amorphous Al2O3 on amorphous InGaZnO4, O atom (bonded to 2 Ga at 1.78 to 1.93 Å and 1 Al at 1.92 Å; 2.7 Å from the defect's centre; 0.7 Å into the amorphous InGaZnO4 from the interface) at an O vacancy with added F (charge +1; 2.3 Å into the amorphous InGaZnO4 from the interface) in a stack by HSE06 (remark: one small model of the interface) -> IAO-derived net atomic charge q(O) in the ground state -0.81 e
amorphous HfO2 film on amorphous SiO2, O atom (bonded to 3 Hf at 1.97 to 2.09 Å; 3.8 Å from the defect's centre; 3.2 Å into the amorphous HfO2 from the interface) at an O vacancy (charge +1; spin moment 1 μB; 5.5 Å into the amorphous HfO2 from the interface) in a stack by HSE06 (remark: one small model of the interface) -> IAO-derived net atomic charge q(O) in the ground state -0.68 e
HfO2/SiO2 on Si(001), O atom (bonded to 1 Si at 1.60 Å and 2 Hf at 2.09 to 2.23 Å; 0.1 Å into the amorphous HfO2 from the SiO2/HfO2 interface nearest the channel's lower face) in a stack by HSE06 (remark: one small model of the interface) -> IAO-derived net atomic charge q(O) in the ground state -0.86 e
Si(001) with an overlayer of SiO2 (model 3), O atom (bonded to 2 Si at 1.60 Å with an angle of 163°; 5.5 Å from the defect's centre; 3.6 Å into the amorphous SiO2 from the interface) at interstitial H (charge +1; 4.8 Å into the amorphous SiO2 from the interface) in a stack by HSE06 (remark: one small model of the interface) -> IAO-derived net atomic charge q(O) in the ground state -0.92 e
orthorhombic Hf0.5Zr0.5O2(100)/amorphous SiO2 stack, O atom (bonded to 1 Si at 1.69 Å, 1 Zr at 2.17 Å and 1 Hf at 2.24 Å; 3.7 Å from the defect's centre; 1.2 Å into the orthorhombic Hf0.5Zr0.5O2 from the interface) at an O vacancy (charge +2; 2.1 Å into the amorphous SiO2 from the interface) in a stack by HSE06 (remark: one small model of the interface; the alloy is an ordered stand-in; includes a wider rearrangement of the stack) -> IAO-derived net atomic charge q(O) in the ground state -0.89 e
nitrided SiO2 on the (0001) and (000-1) faces of 4H-SiC, O atom (bonded to 2 Si at 1.61 to 1.62 Å with an angle of 144°; 4.7 Å from the defect's centre; 3.2 Å into the amorphous SiO2 from the interface at the Si face (0001) of 4H-SiC) at an O vacancy (charge 0; 5.4 Å into the amorphous SiO2 from the interface at the Si face (0001) of 4H-SiC) in a stack by HSE06 (remark: one small model of the interface) -> IAO-derived net atomic charge q(O) in the ground state -0.89 e